DFT results

At the G0W0 with the Bethe-Salpeter equation (from r2SCAN) level, RbBe₂PS in I4mm, No. 107 (remark: estimated for the indirect exciton, with the direct one at 3.24 eV) shows a computed Eg^opt (G0W0+BSE) of 3.16 eV.

According to r2SCAN meta-GGA, the manganese ruthenium phosphide MnRuP in Pnma, No. 62 has a theoretical density of 7.67 g/cm^3, a formation energy ΔEcp relative to the most competing phases of -162 meV atom⁻¹, an atomisation energy per atom of 4.98 eV/atom and an electronic density of states at the Fermi level N(EF) of 0.05 per eV per atom.

According to r2SCAN+U, the barium manganese oxide BaMnO₂ in I4̄2d, No. 122 has a highest magnetic moment on any atom of 3.98 μ_B, a saturation magnetic polarisation Js of 0.00 T and an energy of the lowest non-ferromagnetic order relative to the ferromagnetic state of -60.2 meV per magnetic atom.

According to r2SCAN meta-GGA, C15 Laves phase BaPd₂ in Fd3̄m, No. 227 has a heat of formation of -0.65 eV/atom.

At the DFT (PBE) level, the lithium uranium nitride LiUN₂ in I4₁/amd, No. 141 shows a total magnetic moment per atom of 0.25 Bohr magnetons per atom.

According to r2SCAN meta-GGA, intermetallic Mn₂NiPd in I4/mmm, No. 139 has a heat of formation of -0.37 eV/atom.

According to r2SCAN meta-GGA, the lanthanum titanium germanide LaTiGe₃ in P6₃/mmc, No. 194 has a heat of formation of -0.78 eV/atom.

At the r2SCAN+U level, the silver manganese oxide Ag₄Mn₃O₈ in P4₁32, No. 213 shows a heat of formation of -1.17 eV/atom.

At the r2SCAN meta-GGA level, Ba2Mg3Si2N6 in C2/m (no spin) shows an average volume per atom of 14.4 Å³/atom.

According to DFT (PBE), the niobium vanadium sulfide NbVS₂ in P3̄m1, No. 164 has a heat of formation of -0.93 eV/atom.

At the r2SCAN meta-GGA level, the copper palladium oxide Cu₅Pd₂O₈ in C2/m, No. 12 shows a heat of formation of -0.64 eV/atom.

According to r2SCAN meta-GGA, TiVN in Pnma has an average volume per atom of 11.2 Å³/atom.

At the r2SCAN with spin-orbit coupling level, LaBiO2Te in Cmcm shows a r2SCAN+SOC band gap of 1.15 eV.

According to rev-vdW-DF2, SiH₂F₂ in P4̄3m, No. 215 has a theoretical density of 1.39 g/cm^3 and a formation energy ΔEcp relative to the most competing phases of 29 meV atom⁻¹.

According to r2SCAN+U+rVV10, MnO(OH) in P1, No. 1 (remark: the magnetic order is undecided) has a total magnetic moment per atom of 1.00 Bohr magnetons per atom.

At the r2SCAN meta-GGA level, Pd2RhSe6 in P-31m shows an average volume per atom of 20.3 Å³/atom.